First-principles data

Within PET-OMat-S (machine-learned potential), Mg2NbIr (F-43m) is found to have a formation energy of -0.3 eV per atom. Within DFT (r2SCAN), Pu₂Ni₂In (P4/mbm, tetragonal) (remark: not the ground state) is found to have a density of states within about 0.2 eV of the Fermi level of 3.050 states/eV per atom, a spin polarisation near the Fermi level of 82.66 % and a largest spin moment on one atom of 5.262 μB. Within DFT-PBEsol, Mg₃La₃AuIn₂ (P6̄2m, hexagonal) is found to have a formation energy of -0.5 eV per atom. SrZnIn₃ (Fmm2, orthorhombic) was studied in r2SCAN+SOC, where its density of states within about 0.4 eV of the Fermi level equals 0.278 states/eV per atom. The (11-20) surface of Ag4CuIn3 (P3m1) (7.7 Å film) was studied in DFT (r2SCAN), where its surface energy equals 0.6 J/m². YSc4 (I4/mmm) was studied in DFT (r2SCAN), where its density of states within about 0.2 eV of the Fermi level equals 1.918 states/eV per atom. The (11-20) surface of CoNiCu2 (R3m) (5.0 Å film) was studied in hybrid DFT (HSE06) (remark: doubtful), where its work function equals 4.2 eV. Within HISS, a (100) film of YMnSiN (about 7 Å thick (on the ordered crystal's own axes), with Fe for the outermost Mn) is found to have a largest spin moment on one atom of 3.022 μB.